Calculated properties

According to rev-vdW-DF2, Ge2SbGaTe5 (space group P3m1) has an E_form of -0.12 eV per atom.

According to SevenNet-l3i5 (machine-learned potential), monoclinic MoMn3O8 (space group P2/m) (ε_biax = +2% in the (001) plane) has a strain-induced change in total energy of 4.956 meV per atom and an avg. in-plane stress (+ = tension) of 3.854 GPa.

According to GGA-PBE, VMoNiGa2 (space group Cmce) has a magnetic moment per atom of 0.00 μ_B/atom.

In the lab, CdSe (F-43m) shows a Young's modulus of 53 GPa (film, on GaSb (211)B substrate, nanoindentation). In the lab, CdSe (P63mc) shows a shear modulus of 15.3 GPa. At the DFT-LDA level, zincblende CdSe (space group F-43m) shows a Voigt–Reuss–Hill shear modulus of 16.48 GPa, an isotropic Young's modulus in the Voigt–Reuss–Hill (VRH) scheme of 45.04 GPa, a c11 of 68.82 GPa, a c12 of 49.74 GPa and a c44 of 23.78 GPa.